Calculated properties

With transition-state theory on rev-vdW-DF2//r2SCAN+rVV10 (no better than guessing on published processes), we obtain for the initial uptake of AsH3 with no inhibitor on bare Si(100), with buckled dimers (p(2×2)) versus amorphous Si3N4 with 4.3 NH2 and 4.3 NH per nm² (10 Pa precursor partial pressure) (remark: this method missed its lab check on sticking probabilities; first steps on ideal surfaces, not a film's selectivity; one patch of a glass that a learned potential made; the limits are for a further step that takes 1 s or no time; the slab has a lower form; this approach missed its lab check on selectivity) a lower bound for the base-10 logarithm of the ratio of uptake rates on clean, unterminated Si versus Si$_3$N$_4$ at 400 °C of 7.5, a lower bound for the base-10 logarithm of the ratio of uptake rates on clean, unterminated Si versus Si$_3$N$_4$ at 500 °C of 4.8, a lower bound for the base-10 logarithm of the ratio of uptake rates on clean, unterminated Si versus Si$_3$N$_4$ at 600 °C of 2.8, an upper-bound log10 relative uptake rate on clean, unpassivated Si with respect to Si$_3$N$_4$ at 400 °C of 16.3, an upper-bound log10 relative uptake rate on clean, unpassivated Si with respect to Si$_3$N$_4$ at 500 °C of 16.0 and an upper-bound log10 relative uptake rate on clean, unpassivated Si with respect to Si$_3$N$_4$ at 600 °C of 14.5.